NaCdP (P6₃/mmc) was studied in PET-OMAD-S (machine-learned potential) (remark: without LO-TO splitting), where its highest zone-center phonon frequency equals 282 cm⁻¹.
Sn2Pb2S2TeSe (Pm) (+2.4% uniaxial strain along [100]) was studied in r²SCAN+rVV10, where its longest distance from Pb to its first shell of neighbours equals 3.635 Å and its mean transverse strain equals -0.731 %.
rhombohedral Sb ((112̄0) in-plane biaxial strain of +1%, no out-of-plane cell relaxation) was studied in r²SCAN+D3(BJ)-ATM (remark: doubtful: the k-mesh, or the interpolation on it, may be too coarse), where its density of states within about 0.2 eV of the Fermi level equals 0.051 states/eV per atom.
Sr2CdI6 (P-31m) (at 1.5 GPa) was studied in SCAN+rVV10, where its calculated band gap equals 2.59 eV.
Sc2TiGa (P4/mmm) (on the lattice of Sc2HfGa) was studied in r²SCAN+SOC, where its calculated band gap equals 0.00 eV.
ordered GeS₀.₂₅Se₀.₂₅Te₀.₅ (R3m) (at p = 3 GPa) was studied in SevenNet-l3i5 (machine-learned potential), where its lowest optical phonon at the zone centre (negative if imaginary) equals -43.11 cm⁻¹.
Within PBEsol, RbCd₄P₂As (P4/mmm) (remark: doubtful: the gap is so narrow that the bands may be inverted) is found to have a hole mass (harmonic mean over directions) of 0.090 m_e.
Within SCAN+rVV10, ordered Cd₀.₅Zn₀.₅SiP₂ (I4̄) is found to have a formation energy of -0.31 eV per atom.
Ca₂AlC₄ (I4/mmm) was studied in HSE06, where its calculated band gap equals 0.00 eV.
Within PBEsol, CaMo₂O₅ (P2₁/m) (under biaxial strain of +1.5% in the (100) plane) (remark: doubtful: it relaxed to a cell whose proportions differ from the given one's by over 8%; without LO-TO splitting) is found to have a highest zone-center phonon frequency of 827 cm⁻¹.
Within r2SCAN, BaWSe4 (I41/amd) (remark: doubtful) is found to have a static dielectric constant of 9.7.
Mg2PN3 (Cmc21) (+2% biaxial strain in the (100) plane) was studied in r2SCAN (remark: without LO-TO splitting), where its highest zone-center phonon frequency equals 993 cm⁻¹.
TaV₃Sn₄ (Amm2) was studied in PET-OMat-S (machine-learned potential), where its shear modulus (Hill average) equals 43.14 GPa, its Young's modulus (Hill average) equals 111.8 GPa, its highest zone-centre vibration of the computed cell equals 246.2 cm⁻¹, its energy of mixing from VSn and TaSn in the I4/mmm structure equals 18.46 meV/atom, its Poisson's ratio (Hill average) equals 0.295 and its longitudinal speed of sound in a polycrystal equals 4.256 km/s.
Within PBEsol, ferroelectric orthorhombic ZrO₂ (under biaxial strain of -1% in the (010) plane) (remark: without LO-TO splitting) is found to have a highest zone-center phonon frequency of 714 cm⁻¹. In experiments on unstrained ZrO2 (monoclinic, P21/c), the highest zone-centre phonon is 757 cm⁻¹ (highest Raman-active mode, Raman spectroscopy).
Within mBJ, LaAuOS (Cmme) is found to have a mean electron effective mass of 1.68 electron masses.
Within r2SCAN, Pt₄BP (P4/mmm) is found to have a density of states within about 0.2 eV of the Fermi level of 0.268 states/eV per atom, a Drude plasma energy (mean over directions) of 6.133 eV, a Drude plasma energy (in the basal plane) of 5.283 eV, a Drude plasma energy (along c) of 7.552 eV, a resistivity times mean free path, ρλ (mean over directions) of 11.71 10⁻¹⁶ Ω m² and a resistivity times mean free path, ρλ (in the basal plane) of 17.20 10⁻¹⁶ Ω m².
RhSc₂AlS₆ (R3̄) was studied in PET-OMat-S (machine-learned potential), where its bulk modulus equals 69 GPa.
ordered CuIn₀.₅Ga₀.₅S₂ (I4̄) was studied in MACE-MPA-0 (machine-learned potential), where its formation energy equals -0.54 eV per atom.
Within PBEsol, ordered LiHgP₀.₅Sb₀.₅ (R3m) is found to have a volume of 21.4 Å³ per atom.
Within MACE-MPA-0+D3(BJ) (machine-learned potential), CsLiCdTe₂ (I4̄m2) is found to have a lowest optical phonon at the zone centre (negative if imaginary) of 47.82 cm⁻¹.
Within MS-B86bl, SrZnHgAl₂ (Cmcm) is found to have a volume of 22.2 Å³ per atom.
Within RPA@r²SCAN, MgO (Pm3̄m) is found to have a formation energy of -2.26 eV per atom. When MgO (Fm-3m) is measured, the formation enthalpy is -602 kJ/mol (298 K).
In₃Al₄Sb₇ (R3m) was studied in SOGGA11, where its formation energy equals -0.08 eV per atom.
Within r2SCAN, Ta2WMo (Fm-3m) is found to have an electron-phonon coupling constant λ of 0.413 and an electrons' mean free path at 300 K of 12.08 nm.